| Compound | Symmetry | Case | Method | Remark | Result |
|---|---|---|---|---|---|
| amorphous HfO2 with 6.7 OH per nm² | - | loss peak (mostly the O-H stretch of hydrogen-bonded OH bonded to two Hf) in the infrared difference spectrum (after less before, reacting groups only, field normal to the surface, 20 cm-1 line width) of the step O-H* + HfCl4 → O-HfCl3* + HCl, 1.2 nm² cell | r2SCAN+rVV10 | such values missed their lab check in r2SCAN+rVV10; one small patch, and a learned potential made the glass; the product may have lower forms | harmonic wavenumber 3528 1/cm |
| clean Ge(001)-2×1 | - | band of the wag of AsH2 bonded to Ge (one mode per cell) at the reacting site after the step AsH3(g) → AsH2* + H* (at the two atoms of one dimer (bare Ge and bare Ge)), 2.6 nm² cell | rev-vdW-DF2 | the product may have lower forms | harmonic wavenumber 560 1/cm |
| bare Mo(110) | - | loss peak (mostly the B-F stretch of F bonded to B) in the infrared difference spectrum (after less before, reacting groups only, field normal to the surface, 20 cm-1 line width) of the step F* + BF2* → BF3 (earlier: BF3 dissociates at its bond to F), 1.1 nm² cell | r2SCAN+rVV10 | such values missed their lab check in r2SCAN+rVV10; the product may have lower forms | harmonic wavenumber 1210 1/cm |
| α-cristobalite SiO2(101) slab bearing 4.9 single silanols (≡Si-OH) per square nanometer of surface | - | band of the C-C stretch of CH3 bonded to C (mixed with the rock of CH3 bonded to C; antisymmetric N-C stretch of CH2 bonded to C and N; the 3rd highest in wavenumber of 3 such; one mode per cell) at the reacting site after the step O-H* + SiMe3(NEt2) → O-SiMe2(NEt2)* + CH4, A_cell = 1.6 nm² | DFT-PBEsol | such values missed their lab check in r2SCAN+rVV10; the product may have lower forms | harmonic wavenumber 893 1/cm |
| GaN(10-10), with one NH2 on each top Ga and one H on each top N | - | band of the antisymmetric N-H stretch of weakly hydrogen-bonded NH2 bonded to Ga (4 modes per cell) at the reacting site before the step N-H* + HfCl4 → N-HfCl3* + HCl, 1.0 nm² cell | DFT-PBEsol | - | harmonic band position averaged over modes with intensities as weights 3434 1/cm |
| bare Ir(111) | - | band of the antisymmetric deformation of CH3 bonded to N (the higher in wavenumber of 2 such; 2 modes per cell) at the reacting site after the step SiMe3* → SiMe2* + Me* (earlier: SiMe3(NMe2) dissociates at its bond to NMe2), 1.0 nm² cell | r2SCAN+rVV10 | such values missed their lab check in r2SCAN+rVV10; the product may have lower forms | harmonic band position averaged over modes with intensities as weights 1463 1/cm; harmonic wavenumber ν̃ of the deuterated analogue (D instead of H) 1057 1/cm |
| ruthenium(0001) carrying a quarter monolayer of oxygen in hcp hollows, (2×2) | - | band of the Ru-O stretch of O bonded to four Ru (one mode per cell) at the reacting site after the step RuCp2 → Ru(C5H5)* + C5H5*, A_cell = 1.0 nm² | r2SCAN+rVV10 | such values missed their lab check in r2SCAN+rVV10; the product may have lower forms | harmonic wavenumber 471 1/cm; harmonic wavenumber ν̃ of the deuterated analogue (D instead of H) 470 1/cm |
| zinc-blende GaP | F-43m | point defect Be_Ga, charge -1, Td symmetry, local vibrational mode: the highest of 3, 3-fold degenerate | HSE06 at r2SCAN's lattice | - | harmonic frequency calculated in the 64-atom host supercell with one k-point 506 1/cm |
| hydroxylated m-ZrO2(-111) (4.5 μ-OH per nm²) | - | band of the Hf-O stretch of O bonded to Hf and Zr (one mode per cell) at the reacting site after the step O-HfCl3* + H2O → O-HfCl2(OH)* + HCl (earlier: HfCl4 binds at O-H and loses Cl as HCl), A_cell = 1.3 nm² | rev-vdW-DF2 | such values missed their lab check in r2SCAN+rVV10; the product may have lower forms | harmonic wavenumber 692 1/cm |
| β-Si3N4(0001) functionalized with NH2 at 6.0/nm² and NH at 6.0/nm² | - | band of the antisymmetric Si-N stretch of NH bonded to two Si (the lower in wavenumber of 2 such; one mode per cell) at the reacting site after the step N-H* + Si(nPr)Cl3 → N-Si(nPr)Cl2* + HCl, A_cell = 1.5 nm² | rev-vdW-DF2 | such values missed their lab check in r2SCAN+rVV10; the product may have lower forms; less sure, as it couples to atoms that were held | harmonic wavenumber 913 1/cm |
| clean Si(100)-p(2×2) with buckled dimers | - | gain peak (mostly the antisymmetric deformation of CH3 bonded to N) in the infrared difference spectrum (after less before, reacting groups only, field normal to the surface, 20 cm-1 line width) of the step HfCp(NMe2)3 → Hf(C5H5)(NMe2)2* + NMe2*, A_cell = 1.2 nm² | r2SCAN+rVV10 | the product may have lower forms | harmonic wavenumber 1466 1/cm |
| 2H-WS2 | P63/mmc | H_i-N_S pair, 2H polytype, at the measured lattice, charge 0, C3v symmetry, local vibrational mode: the highest of 4, mainly a stretch of N-H | DFT-HSE06 | - | harmonic wavenumber 3525 1/cm |